Computed values

Task: estimate the r²SCAN+U result for triclinic BiCoF6 (bismuth cobalt fluoride) (P-1, #2).
Answer: size of the spin moment per cobalt atom with spin-orbit interaction included 3.15 μ_B

Task: estimate the DFT-r2SCAN result for tetragonal Ba2LaPt4Sn3 intermetallic (P-4m2, #115).
Answer: imaginary dielectric function ε_2 (interband only) at 3 eV 9.4 and imaginary dielectric function ε_2 (interband only) at 5 eV 7.3

Q: What does r²SCAN+rVV10 give for monoclinic C8H20AuClN4O2 (C2/c, #15)?
A: The H–O nearest-neighbor distance is 0.98 Å, the N–H nearest-neighbor distance is 1.02 Å, the H–C nearest-neighbor distance is 1.09 Å, the N–C nearest-neighbor distance is 1.33 Å, the Au–C nearest-neighbor distance is 2.05 Å and the H–Cl nearest-neighbor distance is 2.12 Å.

Task: estimate the DFT-r2SCAN result for monoclinic Sr8CoMn2N8 (strontium cobalt manganese nitride) (C2/m, #12).
Answer: Sr 4d PDOS at E_F (states/eV/Sr atom) 0.048, Co 3d PDOS at E_F (states/eV/Co atom) 0.14, Mn 3d PDOS at E_F (states/eV/Mn atom) 0.88 and N 2p PDOS at E_F (states/eV/N atom) 0.22

Q: What does DFT-r2SCAN give for orthorhombic MnRhPt3 intermetallic (Cmcm, #63)?
A: The mean atomic volume is 14.7 Å³ per atom.

Q: What does DFT-r2SCAN give for monoclinic Sr3Ag2Au4 intermetallic (C2/m, #12)?
A: The imaginary dielectric function ε_2 (interband only) at 3 eV is 5.5 and the imaginary dielectric function ε_2 (interband only) at 5 eV is 4.4.

Task: estimate the DFT-r2SCAN result for tetragonal Sc4AuAl3 intermetallic (P4/mmm, #123).
Answer: ε_1 at 633 nm -2.4 and imaginary part of the dielectric function at 633 nm 22

Task: estimate the r²SCAN+rVV10 result for monoclinic RbTlAgCl3 (rubidium thallium silver chloride) (P21/m, #11).
Answer: electron effective mass along c 0.47 m₀ and effective electron mass in the b direction 0.74 m₀

Task: estimate the r²SCAN+rVV10 result for monoclinic BiSb2 (bismuth antimonide) (Cm, #8).
Answer: density of states at the Fermi energy including spin-orbit interaction 0.05 per eV per atom

Q: What does DFT-r2SCAN give for monoclinic RuOF2 (P21/c, #14)?
A: The electron effective mass m_e* at 13° from the (001) normal is 3.2 m₀, the electron effective mass along a direction 13° from [100] is 4.6 m₀ and the effective electron mass in the b direction is 12 m₀.

Task: estimate the r²SCAN+rVV10 result for monoclinic CsAg2AuTe2 (cesium silver gold telluride) (C2/m, #12).
Answer: Au–Te nearest-neighbor distance 2.64 Å, Ag–Te nearest-neighbor distance 2.79 Å and Cs–Te nearest-neighbor distance 3.76 Å

Task: estimate the DFT-r2SCAN result for NdBiO4 (P2/c).
Answer: average Nd Bader charge 2.28 e, average Bi Bader charge 2.55 e and average O Bader charge -1.21 e

Q: What does DFT-r2SCAN give for cubic RbCuH2 (rubidium copper hydride) (Fd-3m, #227)?
A: The density of states effective mass for electrons is 0.25 m₀, the 300 K effective density of conduction-band states N_C is 3.1e+18 cm^-3, the splitting between the lowest and second-lowest conduction bands is 1.35 eV, the m_h is 2.0 m₀, the valence-band density-of-states effective mass is 3.6 m₀ and the effective DOS N_v (T = 300 K) is 1.7e+20 cm^-3.

Task: estimate the DFT-r2SCAN result for orthorhombic NaLaZr2O6 (sodium lanthanum zirconium oxide) (Imm2, #44).
Answer: calculated minimum direct band gap 4.36 eV

Task: estimate the DFT-r2SCAN result for trigonal Sc3HfAl8 intermetallic (P3m1, #156).
Answer: intensity reflection coefficient at 450 nm 55 %, intensity reflection coefficient at 550 nm 58 %, intensity reflection coefficient at 633 nm 59 % and intensity reflection coefficient at 650 nm 58 %

Q: What does DFT-r2SCAN give for rhombohedral KRhSe2O8 (R-3, #148)?
A: The formation energy per atom is -0.96 eV/atom.